amorphous indium gallium oxide with an atomic In:Ga ratio of 1:5, Ga atom (bonded to 4 O; 3.43 Å from the defect) at interstitial H (charge -1; as a hydroxyl; nearest metals Ga at 2.4 Å, Ga at 2.5 Å, Ga at 2.5 Å, Ga at 2.7 Å and Ga at 2.8 Å) by LAK on r²SCAN geometries (remark: such values missed their lab check; a learned potential made the glass; metals trap two of the electrons, and in HSE06 such forms are almost never as stable as charge +1; the sign means little, as η is near 1) => quadrupole interaction constant C_Q of the ⁷¹Ga nucleus 7.6 MHz
bare GaN(10-10), surface N atom (bonded to 3 Ga, and to C of the adsorbate; level with the adsorbate-free surface's top heavy atom) beside intact adsorbed C2H4, coverage 1.01 per nm² by r²SCAN ΔSCF on r²SCAN+rVV10 geometries (remark: its lab check passed, but had no case like this) => N 1s BE (vs. E_vac of the adsorbate-free surface, one-point calibration to experiment) 401.99 eV, XPS chemical shift of N 1s from the substrate component 0.20 eV, initial-state contribution to the substrate-referenced nitrogen 1s binding-energy shift -0.26 eV, screening component of the substrate-referenced nitrogen 1s binding-energy shift 0.46 eV